Simulation summary

With DFT-r2SCAN, we obtain for Sr2HfPbO6 (P4/mmm, #123) an average volume per atom of 14.5 Å³ per atom.

With DFT-PBEsol, we obtain for Hf3V2Al3 (P6_3/mcm, #193) an average volume per atom of 17.0 Å³ per atom.